unsupported (011) nanosheet comprising 8 cationic layers of orthorhombic Pca21-HfO2, polar c axis, +1.5% in-plane biaxial strain, unpassivated / PBEsol on r²SCAN+rVV10 geometries (remark: not checked against measurements; includes the effect of the field from its faces' net charge; it may have no barrier to the lower form; only metastable) / slab excess energy over the equally strained bulk, divided by the combined area of both faces 1.695 J/m2 / energy difference ΔE relative to the undeformed monoclinic (P21/c) bulk crystal 582.9 meV per cation
reaction Al(C2H5)(Cp)* → Al(Cp)* + C2H5* on Al/Sc-terminated Al3Sc(111) / r²SCAN+rVV10//rev-vdW-DF2 (remark: the same calculation in rev-vdW-DF2 missed its lab check) / energy barrier for the surface reaction from the adsorbed initial state 0.56 eV
bare TiN(100) surface, tricarbonyl(1,3-cyclohexadiene)ruthenium adsorbed on a full inhibitor layer of pyridine (bound by pyridine → C5H4N* + ½ H2; 4.5 per nm²), A = 1.78 nm² per cell / transition-state theory on optB88-vdW//r²SCAN+rVV10 (remark: not checked against measurements; its electronic state is in doubt; with estimated vibrations) / log10 of the molecular desorption rate constant in s⁻¹ at 150 °C 11.4 / log10 of the molecular desorption rate constant in s⁻¹ at 250 °C 12.7
diamond cubic Si (Fd-3m), Nb on Si's site, charge -1, spin 1, about Td symmetry, nucleus: Nb with 4 Si at 2.50 Å, part of the defect and with the most spin / r²SCAN on HSE06 geometries (remark: transition-metal guests' couplings missed their lab check; much of the isotropic part may be the PAW potential's error; the PAW potential put a test molecule's isotropic part far off; the orbital term is left out, and may be large; in a test radical the isotropic part was over 25% off the all-electron value) / isotropic part of the ⁹³Nb hyperfine tensor 1.90 MHz
β-Si3N4 (P63/m), Ge on Si's site next to a vacancy of N, charge 0, spin 1/2, on the N site with 3 Si at a mean 1.73 Å, about Cs symmetry, nucleus: Si with 3 N at 1.72 to 1.74 Å, with the most spin / DD-PBE0 on HSE06 geometries (remark: the isotropic part lacks core polarization) / ²⁹Si isotropic hyperfine coupling constant -545 MHz / A_dip(²⁹Si) (A∥ = A_iso + 2A_dip) -36.0 MHz
ligand substitution in water ([VO2(H2O)4]⁺ + C2H4O2 ⇄ [VO2(C2H4O2)(H2O)3]⁺ + H2O), ligand, in any protonation state: acetate / ωB97M-V/SMD//B3LYP-D4 with no outer waters (remark: not checked against measurements, and ωB97M-V/SMD's mean absolute error on binding constants is 8.1 log units) / log K at 25 °C -0.4 / standard reaction Gibbs energy at 25 °C 2.2 kJ/mol
bare Mo(110), reaction acetone → C3H5O* + H* (by C-H scission), 1.12 nm² cell / rev-vdW-DF2//r²SCAN+rVV10 (remark: not checked against measurements) / reaction energy from the separated reactants to the adsorbed products, with the surface annealed -2.46 eV
amorphous In-Ga-O with In:Ga = 2:1, O atom (bonded to 3 In and 1 Ga; 3.59 Å from the defect) at interstitial H (charge +1; as a hydroxyl; nearest metals Ga at 2.5 Å, Ga at 2.6 Å, In at 2.7 Å, In at 2.8 Å and In at 2.9 Å) / HSE06 on r²SCAN geometries (remark: such values missed their lab check; a learned potential made the glass) / electric quadrupole coupling constant C_Q of the O-17 nucleus 1.78 MHz
HNEtMe adsorbed on hydroxylated α-Al2O3(0001), with 15.3 bridging OH per nm², coverage 0.73 × 10¹⁴ cm⁻², molecular state / RPBE-D3//r²SCAN+rVV10 (remark: not checked against measurements) / binding energy to the surface (negative if bound) -0.71 eV
V_O with added N near the a-Al2O3/a-SiO2 interface, a-Al2O3 side of interface 1, d = 1.2 Å / HSE06 (remark: one site in one model; this method missed its lab check) / defect level (0/-1) above E_V of a-Al2O3 2.28 eV
Au2ScAl (Fm-3m, cubic), structure optimized with r2SCAN / LAK + Boltzmann transport with a constant relaxation time (remark: the same calculation in r2SCAN missed its lab check on Hall coefficients for a constant mean free path) / initial slope dρ_H/dB of the ordinary Hall resistivity at 295 K (negative if electron-like) -0.078 ×10⁻¹⁰ m³/C
pristine (111) facet of Cu, ordered monolayer of the carboxylic acid C13H10O2 (R-COOH → RCOO* + ½ H2, R = biphenyl-4-yl), grafting density 3.64 molecules/nm², 1 per simulation cell / rev-vdW-DF2 (remark: this kind of calculation missed its lab check; such changes were mostly too negative) / work function shift ΔΦ on coating -1.21 eV
isolated neutral Pd–Te diatomic system, minimum-energy electronic state among those found / scalar-relativistic r²SCAN / HOMO eigenvalue at an interatomic distance of 0.35 Å -4.28 eV / HOMO eigenvalue at an interatomic distance of 0.4 Å -4.72 eV / HOMO eigenvalue at an interatomic distance of 0.45 Å -5.08 eV / HOMO eigenvalue at an interatomic distance of 0.5 Å -6.03 eV / HOMO eigenvalue at an interatomic distance of 0.6 Å -4.94 eV / HOMO eigenvalue at an interatomic distance of 0.7 Å -3.87 eV
amorphous In-Ga-Zn-O (In:Ga:Zn = 2:1:1), O atom (bonded to 2 In and 1 Ga; 2.76 Å from the defect) at interstitial H (charge -1; as H on metal; nearest metals Zn at 1.7 Å, In at 2.0 Å, Ga at 2.7 Å, In at 3.2 Å and In at 3.3 Å) / r2SCAN (remark: not checked against measurements; a learned potential made the glass; usually not the lowest form at this charge; without the cell's charged background, about 0.2 eV higher per unit of positive charge; with the core hole its sign may differ) / initial-state O 1s binding energy relative to the average for oxygen in the defect-free film -0.07 eV / O 1s binding energy shift without final-state effects, relative to the same atom in the absence of the defect -0.04 eV
Ir(111), with a quarter layer of O in fcc hollows (2×2), B atom (in B2H4; bonded to 4 H and B) of reacted B2H6 (split into B2H4 (on Ir and O) and 2 × H (on Ir)), coverage 0.98 per nm² / PBEsol ΔSCF on r²SCAN+rVV10 geometries (remark: not checked against measurements; other products may be lower) / B 1s core-level shift (CLS) referenced to B with 4 H and one B as neighbors in the free B2H6 molecule, with the surface's pre-adsorption work function added -3.03 eV
wurtzite zinc oxide (P6_3mc, hexagonal), C_{O}, neutral defect with 2 unpaired electrons, concentration 1 × 10²⁰ cm⁻³ / PBEsol (partly with r²SCAN force constants) + T-matrix and Boltzmann transport (remark: the same calculation in r2SCAN missed its lab check; leaves out scattering by the defect's spin or reorientation; the change in the bonds probably reaches beyond the atoms calculated; from a small supercell, whose images affect the defect strongly) / mean rate of pure mass-difference scattering of phonons by defects at 1.5 THz 0.0031 ns⁻¹ / mean rate of pure mass-difference scattering of phonons by defects at 2 THz 0.0095 ns⁻¹ / mean rate of pure mass-difference scattering of phonons by defects at 3 THz 0.074 ns⁻¹ / mean rate of pure mass-difference scattering of phonons by defects at 4 THz 0.062 ns⁻¹